{"formula": "rhombohedral BaIrNiAu", "sg": "R3m, rhombohedral", "xc": "r2SCAN", "ab-plane electron-phonon resistivity at 300 K [μΩ cm]": 15.23, "phonon-induced electrical resistivity in the c direction at 300 K [μΩ cm]": 74.48, "electron-phonon interaction constant lambda": 0.530, "electron mean free path at 300 K [nm]": 17.55}